Q: What does rev-vdW-DF2 give for MoWS3Se in No. 156 (+2.4% axial strain in the [0001] direction)?
A: The volume is 19.0 Å³/atom.

Task: estimate the r2SCAN+D3(BJ)-ATM result for Ga4Ti2Lu in No. 139 (+2.4% axial strain in the [001] direction).
Answer: volume 17.2 Å³/atom

Q: What does PBEsol give for InNaCs2I4 in No. 10 ((001) biaxial strain, ε = +2%)?
A: The volume is 45.9 Å³/atom.

Task: estimate the r2SCAN result for Ti2HfTe3H6 in No. 8.
Answer: volume 12.8 Å³/atom

Task: estimate the SevenNet-l3i5 (machine-learned potential) result for Pb5Sn3Rh4 in No. 215.
Answer: volume 24.1 Å³/atom

Task: estimate the rVV10 result for NbTiHfSe6 in No. 146.
Answer: volume 23.6 Å³/atom

Q: What does HSE06 give for CaZrPt2Sn in I-4m2?
A: The volume is 22.0 Å³/atom.

Task: estimate the r2SCAN result for ordered In0.5Al0.5N in No. 160 ((10-10) biaxial strain, ε = -1.5%).
Answer: volume 12.7 Å³/atom